First-principles data

crystal	symmetry	functional	remark	average Fermi velocity [10⁵ m/s]
moly disilicide	No. 123	DFT (PBEsol)	doubtful	6.135